crystal; symmetry; case; observed; method; remark; surface energy [J m⁻²]
BaPd₂Al₂; I4/mmm; (105) face; -; r2SCAN; perhaps lowered by a distortion; 0.83
BeAl₄Te₇; P2₁; (001) face; -; r2SCAN; -; 0.40
Lu₅Pb₃Ge; C2/m; (010) face; -; r2SCAN; -; 1.03
Ir3Ge; I4/mcm; (001) surface; -; r2SCAN; -; 2.39
Ga₂GeAs₂; Imm2; (100) face; -; r2SCAN+rVV10; -; 0.96
ordered Mg₀.₂₅Cd₀.₇₅Se; P4̄3m; (331) face; -; r2SCAN+rVV10; -; 0.64
LiCd₃; Pm3̄m; (111) face; -; LDA; -; 0.65
GdBiCr₂O₆; Pmc2₁; (100) face; -; r2SCAN; -; 0.93
PdSiS₃; C2/m; (001) face; -; r2SCAN+rVV10; -; 0.15
stannite-type Cu₂HgSiTe₄; -; (102) face; -; r2SCAN; -; 0.35
TiRe₂Al; Fm3̄m; (110) face; -; r2SCAN; -; 2.09
LiGaCr₄O₈; F4̄3m; (210) face; -; r2SCAN+U; may be polar; 1.73
Sr₄Sb₂Se; Cc; (130) face; -; r2SCAN+rVV10; may be polar; 0.73
CsBa₂Ir; Cmcm; (010) face; -; r2SCAN+rVV10; -; 0.15
SnGeS2; P21; (10-1) surface; -; r2SCAN+rVV10; -; 0.40
LiGa₂Ge₂; I4̄2d; (001) face; -; r2SCAN; -; 0.66
MgV₂B₆; R3̄m; (112̄3) face; -; r2SCAN; -; 2.68
PdO₂; Pnma; (110) face; -; r2SCAN+rVV10; -; 1.11
CoAl₃; P6₃/mmc; (112̄0) face, spin-restricted; -; r2SCAN; -; 1.50
Co₂Al₉; P2₁/c; (102̄) face, spin-restricted; -; r2SCAN; -; 1.52
rock-salt GaAs; Fm3̄m; (311) face; GaAs (F-43m): surface energy = 0.76 J/m² ((110) face, fracture surface energy); r2SCAN; perhaps lowered by a distortion; 0.21
(Se₆)(Te₃Se₃); R3; (21̄1̄3) face; -; r2SCAN+rVV10; -; 0.22
NiV2O6; P-1; (110) surface; -; r2SCAN+U; -; 0.56
Hf₅Ir₃B; P6₃/mcm; (202̄1) face; -; PBEsol; -; 2.19